First-principles data

With MACE-MPA-0 (machine-learned potential), we obtain for monoclinic In2Ga2SnO8 in C2/m (remark: doubtful: it relaxed to a cell whose proportions differ from the given one's by over 8%) a G_Hill of 37.61 GPa, a VRH-averaged elastic modulus E of 98.24 GPa, a Poisson's ratio (Hill) of 0.306, a vL (polycrystal) of 4.745 km/s, a transverse acoustic velocity vT in polycrystalline form of 2.509 km/s and a Debye temperature ΘD from the average sound velocity of 353.6 K.